Computed values

rhombohedral CaMgTi2O6 (space group R3) by r²SCAN => total (electronic + ionic) dielectric constant 18.6
Ba2ZrS4 (space group I4/mmm) by HSE06 with spin–orbit coupling => undoped thermopower S at 900 K with relaxation time inversely proportional to the DOS -787 μV/K